Calculated properties

DFT (r2SCAN) run on GaLiS2 in I-42d finished: lattice constant a = 5.576 Å, lattice constant c = 10.28 Å, density = 2.926 g/cm³, mean distance to the nearest neighbour = 2.319 Å, mean distance from S to its 4 nearest neighbours = 2.355 Å; vs expt.: GaLiS2 (Pna21): density 2.94 g/cm³ (calculated X-ray density)